First-principles data

Formula	Case	Method	Remark	¹⁷⁷Hf A-tensor eigenvalue of smallest magnitude [MHz]	¹⁷⁷Hf principal hyperfine coupling constant (middle by magnitude) [MHz]	Principal component of A(¹⁷⁷Hf) with the largest absolute value [MHz]
monoclinic HfO2	Sn–Cu defect pair (Sn(Hf)–Cu(i)), charge +2, spin 1/2, about C1 symmetry, nucleus: Hf with 7 O at 2.05 to 2.21 Å, 2.96 Å from the atom with the most spin	HSE	hardly checked against measurements for such a metal; the isotropic part lacks core polarization	-3.42	-3.74	-3.89